Computed values

wurtzite AlN (P63mc), S on N's site next to Zr on Al's site, charge 0, spin 1, about C3v symmetry, nucleus: N with 3 Al at 1.83 to 1.87 Å and 1 Zr at 2.12 Å, 2.12 Å from the atom with the most spin, mean of 3 alike by HSE → nitrogen-14 hyperfine interaction tensor eigenvalue closest to zero 1.26 MHz, intermediate-magnitude principal value of the ¹⁴N hyperfine tensor -2.24 MHz, A(¹⁴N) principal value (largest in magnitude) -2.50 MHz, core-polarization correction to the ¹⁴N Fermi-contact hyperfine coupling -0.41 MHz